NiGe (space group P2_13, cubic); r²SCAN; density 8.56 g/cm³; cohesive energy 4.35 eV/atom; states at Fermi level 0.244 per eV per atom
LaYHfSe5 (space group P21/m); r²SCAN+rVV10; density 6.34 g/cm³; energy above competing phases 95 meV/atom; cohesive energy 5.52 eV/atom
Co4MoTaLi2 (space group P4/mmm, tetragonal); GGA-PBEsol; density 9.36 g/cm³; energy above competing phases 202 meV/atom; states at Fermi level 0.68 per eV per atom
MoWBeZnN4 (space group P3m1, trigonal); r²SCAN; density 8.83 g/cm³; energy above competing phases 38 meV/atom; cohesive energy 5.41 eV/atom
Ti5W (space group Cmmm); r²SCAN; density 6.89 g/cm³; energy above competing phases 86 meV/atom; cohesive energy 5.16 eV/atom; states at Fermi level 1.27 per eV per atom
Bi2AgTe4 (space group R-3m, rhombohedral); r²SCAN; density 7.00 g/cm³; energy above competing phases 27 meV/atom; cohesive energy 2.55 eV/atom; states at Fermi level 0.17 per eV per atom
Ga2ZnSiO6 (space group Pbcm, orthorhombic); r²SCAN; density 5.43 g/cm³; energy above competing phases 38 meV/atom; cohesive energy 5.16 eV/atom
Zn3O (space group C2, monoclinic); r²SCAN; density 6.61 g/cm³; energy above competing phases 37 meV/atom; cohesive energy 2.60 eV/atom; states at Fermi level 0.11 per eV per atom
WSrBS5 (space group P-1, triclinic); r²SCAN; density 4.08 g/cm³; energy above competing phases 58 meV/atom; cohesive energy 4.92 eV/atom
Cr11VTa4Ti2 (space group P3m1, trigonal); r²SCAN; density 9.78 g/cm³; energy above competing phases 41 meV/atom; cohesive energy 4.66 eV/atom; states at Fermi level 0.54 per eV per atom
WIrAg2O6 (space group Cmcm, orthorhombic); r²SCAN; density 9.18 g/cm³; energy above competing phases 126 meV/atom; cohesive energy 4.93 eV/atom; states at Fermi level 0.36 per eV per atom
Bi2AlNd (space group C222_1, orthorhombic); r²SCAN+rVV10; density 8.54 g/cm³; energy above competing phases 41 meV/atom; states at Fermi level 0.23 per eV per atom
Os3Mn2La3O14 (space group C2, monoclinic); r²SCAN+U; density 7.73 g/cm³; energy above competing phases 13 meV/atom
Zn7Be7Se10S4 (space group Fdd2); r²SCAN; density 4.52 g/cm³; energy above competing phases 40 meV/atom; cohesive energy 3.58 eV/atom
Ga6CoO (space group P-1, triclinic); r²SCAN; density 6.38 g/cm³; energy above competing phases 73 meV/atom; cohesive energy 3.54 eV/atom; states at Fermi level 0.21 per eV per atom
Ga2B (space group P-1); r²SCAN; density 5.18 g/cm³; energy above competing phases 77 meV/atom; cohesive energy 3.88 eV/atom; states at Fermi level 0.21 per eV per atom